Calculated properties

compound & space group & theory & result \\
\hline
EuAg2SnS4 & I222 & r2SCAN & shortest Sn–S distance 2.40 Å; shortest Ag–S distance 2.49 Å; shortest Eu–S distance 3.15 Å \\
LaTiNi2Ge2 & P-3m1 & r2SCAN & bulk modulus B 121 GPa \\